Calculated properties

- W (tungsten) (space group No. 229), random substitution of tungsten by germanium, N_defects/N_sites = 6.0/100, static ions, directional average: LDA + Kubo-Greenwood on PBEsol geometries (remark: spin-orbit coupling, which is left out, would probably raise it) ρ_0 61.8 μΩ·cm, ratio of residual resistivity ρ_0 to defect content 10 μΩ cm per % of sites
- Al₃Sc (scandium trialuminide) (space group No. 221), random substitution of aluminum by zinc, mean over directions with stationary atoms, defect-to-lattice-site ratio 2.9:100, or 4% of the aluminum positions: r2SCAN + Kubo-Greenwood on PBEsol geometries (remark: the extrapolation to zero broadening is over 20% unsure) ρ_0 2.9 μΩ·cm, ratio of residual resistivity ρ_0 to defect content 1.0 μΩ cm per % of sites